Calculated properties

- CaCu$_{2}$O$_{2}$ (space group No. 141): HSE06 calculated band gap 2.8 eV